| crystal | space group | theory | mean atomic volume [A^3/atom] |
|---|---|---|---|
| TaSi4C5 | Cm | PET-OMat-S (machine-learned potential) | 11.2 |